Simulation summary

When an adsorbed Al monomer on Ag(111) stretched biaxially by 1.5% is calculated with transition-state theory on RPBE with r²SCAN+rVV10's prefactor (remark: not checked against measurements; the prefactor is assumed, and may be tenfold off), the kex per path, adatom ↔ surface atom (T = 25 °C) is 8.6e+06 s⁻¹, the kex per path, adatom ↔ surface atom (T = 100 °C) is 1.1e+08 s⁻¹, the kex per path, adatom ↔ surface atom (T = 250 °C) is 2e+09 s⁻¹ and the kex per path, adatom ↔ surface atom (T = 400 °C) is 9.8e+09 s⁻¹.